silicon (100)-(2×1) with each dimer atom bonded to one chlorine, after 3.4 per nm² of the chlorine is replaced by fluorine, one impact of a neutral 25 eV Ar atom, incident along the surface normal, aim point 0.1 Å from the topmost Si, trajectory 0.58 Å from F (1.5 Å above the top) and 0.10 Å from a top Si, T = 0 K, depth measured down from the topmost host atom (negative above)
functional: r2SCAN molecular dynamics
remark: one trajectory, not a mean
projectile kinetic energy Ek at time 43.3 fs: 3.63 eV
projectile kinetic energy Ek at time 63.8 fs: 0.93 eV
projectile kinetic energy Ek at time 144.5 fs: 0.50 eV
projectile kinetic energy Ek at time 210.5 fs: 0.93 eV
projectile kinetic energy Ek at time 240.5 fs: 0.93 eV
projectile kinetic energy Ek at time 301 fs: 0.94 eV